Computed values

Formula	Space group	System	Functional	Remark	Result
AlGa$_{2}$N$_{2}$P	Cm, no. 8	Cd replacing Ga (CdGa) (site 2 of 4), 1/8 substitution	PET-OMat-S (machine-learned potential)	-	substitutional energy 1.22 eV
MoNiPt	Imm2, no. 44	neutral Pt antisite on the Ni site (PtNi), 27 atoms/cell	DFT-PBEsol	-	D(E) averaged from about 0.4 eV below to about 0.4 eV above E$_{F}$ 0.654 states/eV per atom
ordered SiAs$_{0.5}$P$_{0.5}$	-	sheet	RPBE	doubtful	ionization potential 5.56 eV
ordered Hf$_{0.5}$Ti$_{0.5}$N(110) surface	P4/mmm, no. 123	t$_{film}$ = 10.9 Å	DFT-PBE	doubtful: it includes the strain energy of another functional's geometry	surface energy γ 1.22 J/m²
Ge$_{2}$SiSn$_{3}$	P3m1, no. 156	As replacing Si (AsSi), 1/4 substitution	DFT-PBE	-	substitutional energy -0.09 eV
BaZnAsF	P4/nmm	(100) surface, 4.2 Å film	HSE06@PBE	-	ionization potential 4.36 eV
stannite Cu$_{2}$HgSe$_{4}$Sn	I$\bar{4}$2m, no. 121	neutral Sn antisite on the Se site (SnSe), 32 atoms/cell	hybrid DFT (HSE06)	-	calculated energy gap between occupied and unoccupied states 0.000 eV
CaLi$_{4}$MgSi$_{2}$(11$\bar{2}$0) surface	R3m, no. 160	t$_{film}$ = 6.7 Å	DFT-PBE	doubtful: it includes the strain energy of another functional's geometry	surface energy γ 0.66 J/m²
NaAgClBr	R3m	(11-20) surface, 4.1 Å film	DFT-PBE	-	average nearest-neighbor distance ⟨d$_{NN}$⟩ 2.510 Å; z$_{max}$ − z$_{min}$ of the slab's atomic positions 2.922 Å; minimum atomic pair distance r$_{min}$ 2.420 Å
rhombohedral antimony	R$\bar{3}$m, no. 166	In substitutional (InSb), 1/32 substitution	DFT-PBE	-	D(E) averaged from about 0.4 eV below to about 0.4 eV above E$_{F}$ 0.252 states/eV per atom
NbW3	Cmmm	-	PET-OMat-S (machine-learned potential)	-	G$_{H}$ 106.1 GPa; aggregate Young's modulus Y (VRH) 280.5 GPa; Poisson's ratio (Voigt–Reuss–Hill average) 0.322; polycrystalline longitudinal sound velocity 5.006 km/s; transverse wave speed c$_{T}$ in a polycrystalline solid 2.568 km/s; θ$_{D}$ from the mean sound velocity 335.6 K
Co$_{2}$P$_{2}$Sr(101) surface	I4/mmm, no. 139	t$_{film}$ = 3.5 Å	DFT-PBEsol	-	surface energy γ 1.39 J/m²
Se$_{4}$SnTi	P3m1, no. 156	neutral vacancy on the Se sublattice (VSe) (site 3 of 4), 24-atom cell, μ$_{i}$ = μ$_{i}$(pure element)	rVV10	doubtful	defect formation enthalpy ΔH$_{f}$ 0.99 eV
InBi	P4/nmm	-	DFT (LDA)	-	D(E) averaged from about 0.4 eV below to about 0.4 eV above E$_{F}$ 0.338 states/eV per atom
Cd$_{2}$MgSTe$_{2}$	Imm2, no. 44	-	DFT-PBEsol	doubtful: it relaxed to a cell whose proportions differ from the given one's by over 8%	directional harmonic mean hole mass ⟨1/m$_{h}$*⟩⁻¹ 0.566 m₀; enthalpy of mixing ΔH$_{mix}$ from the Imm2 end members MgCd$_{2}$S$_{3}$ and MgCd$_{2}$Te$_{3}$ 3.848 meV per atom
TiSnS2Se2	C2/m	sheet, 2 layers	DFT (r2SCAN)	-	D(E) averaged from about 0.2 eV below to about 0.2 eV above E$_{F}$ 0.189 states/eV per atom